Calculated properties

At the r2SCAN with semicore states level, an O atom (bonded to 1 In, 1 Ga and 1 Zn at 1.81 to 2.29 Å) in a-InGaZnO4 at a low density of 5.24 g/cm³ (defect-free, quenched sample 7) (remark: such values missed their lab check; a learned potential made the glass) shows a ¹⁷O quadrupole coupling constant (C_Q) of 5.14 MHz.